DFT results

crystal; space group; case; method; workfunction [eV]
LuCo2Ge2 (100); I4/mmm, tetragonal; film thickness 5.8 Å; vdW-DF-cx; 4.07
HgSbAs (11-20); R3m, rhombohedral; film thickness 3.9 Å; GGA-PBEsol; 4.57
YCu4Zn2 (101); I4/mmm, tetragonal; film thickness 3.9 Å; HISS; 4.42
Au5Cu4 (001); I4/mmm, tetragonal; film thickness 7.3 Å; r2SCAN+SOC; 4.70